Calculations on an additional H atom in a-Ta2N (in one cell, at the highest saddle of the easiest endless path, with nearby atoms Ta 2.04, Ta 2.05, N 2.09, N 2.14, Ta 2.22, Ta 2.27, Ta 2.46 Å away) with r²SCAN (remark: a learned potential made the glass) yield an imaginary vibrational frequency of H in the fixed host (lowest of three modes) of 711 cm⁻¹, a vibrational wavenumber of H in the frozen host (intermediate of three modes) of 838 cm-1 and a H vibrational frequency (frozen host, highest of three modes) of 1318 cm-1.
With r²SCAN, we obtain for missing oxygen atom in amorphous In-Ga-Zn oxide with In, Ga and Zn in the atomic ratio 5:1:6 (structure 5, 162 atoms per cell) (remark: a learned potential made the glass; not checked against measurements) a long-range migration enthalpy Em from the ground-state site, q = +2 of 1.05 eV.